Calculated properties

At the r²SCAN+rVV10 level, CsPbSn4 [P6/mmm] shows a formation energy of -0.1 eV/atom.

According to vdW-DF3-opt2, monoclinic PdS2Se2Zr2 [Pm, monoclinic] has a formation energy of -1.3 eV/atom.

According to DFT-r2SCAN, cubic thallium antimonide (Tl3Sb) [Pm-3m, cubic] has a formation energy of 0.0 eV/atom.

At the DFT-PBEsol level, orthorhombic intermetallic HoCuAl2 [Cmcm, orthorhombic] shows a formation energy of -0.5 eV/atom.

According to r²SCAN+rVV10, triclinic As5Li11Si6Te22 [P1, triclinic] has a formation energy of -0.5 eV/atom.

In the lab, HBO2 (phase not stated) shows a formation enthalpy of -794.25 kJ/mol, or -2.058 eV/atom (298.15 K). At the r²SCAN+rVV10 level, monoclinic HBO2 (metaboric acid) [Cc, monoclinic] shows a formation energy of -2.0 eV/atom.

At the DFT-r2SCAN level, orthorhombic intermetallic Lu2RhSn6 [Cmmm, orthorhombic] shows a formation energy of -0.5 eV/atom.

At the DFT-HSE06 level, orthorhombic sodium calcium indium arsenide (NaCaInAs2) [Cmc2_1, orthorhombic] shows a formation energy of -0.8 eV/atom.